Computed values

Mg8Hg8Si16BiAs31 (P1) / r2SCANh / calculated electronic band gap 1.47 eV